{"formula": "Ba₂SrCa", "sg": "Cm", "xc": "rev-vdW-DF2", "density of states within about 0.4 eV of the Fermi level [states/eV per atom]": 1.330}
{"formula": "NiZnAs", "sg": "F-43m", "xc": "r²SCAN+rVV10", "density of states within about 0.4 eV of the Fermi level [states/eV per atom]": 0.416}
{"formula": "L12 TiPt₃", "sg": "Pm-3m", "case": "Ir-on-Ti substitution (Ir_Ti), site fraction 1/8", "xc": "optB86b-vdW", "remark": "doubtful", "density of states within about 0.4 eV of the Fermi level [states/eV per atom]": 0.749}
{"formula": "Ti4GeN3", "sg": "P63/mmc", "xc": "HISS", "density of states within about 0.4 eV of the Fermi level [states/eV per atom]": 0.349}